Calculated properties

GeSb2Se2Te2, 2D sheet; HSE06@PBE (remark: doubtful: the step to a band edge, which was taken from another method's bands, may not hold here); ionisation energy 5.9 eV
WSeTe, 2D sheet, +2.25% uniaxial strain along a shortest lattice vector; HSE06@PBE (remark: doubtful); ionisation energy 5.4 eV
GeSe, 2D sheet, +3% biaxial strain in its plane; PBEsol+SOC; ionisation energy 4.8 eV
InSe, 2D sheet; GGA-PBE; ionisation energy 5.8 eV
GaTe, 2D sheet, on the lattice of GaSe; GGA-PBEsol; ionisation energy 4.3 eV
GaSe, 2D sheet, +0.5% uniaxial strain along a shortest lattice vector; r2SCAN meta-GGA; ionisation energy 6.0 eV
CdSn3O4, 2D sheet, -2% uniaxial strain in its plane, at right angles to a shortest lattice vector; HSE06@PBE (remark: doubtful); ionisation energy 5.1 eV
AgCl, 2D sheet; GGA-PBEsol; ionisation energy 6.8 eV
WCrO6, 2D sheet, +1% biaxial strain in its plane; GGA-PBE (remark: doubtful); ionisation energy 9.0 eV
PtSe2, 2D sheet; GGA-PBEsol; ionisation energy 5.7 eV
WMoSe4, sheet; GGA-PBEsol; ionisation energy 5.0 eV
In5GaSe6, 2D sheet, +1.2% biaxial strain in its plane; rVV10; ionisation energy 6.0 eV